Calculated properties

rock-salt SnTe [Fm-3m], neutral Te monovacancy, 32-atom cell / GGA-PBE / calculated widest DOS gap near the Fermi level E_F: 0.274 eV / calculated electronic gap between occupied and empty levels: 0.274 eV [measured: undoped SnTe (NaCl type, Fm-3m): band gap 0.18 eV (300 K)]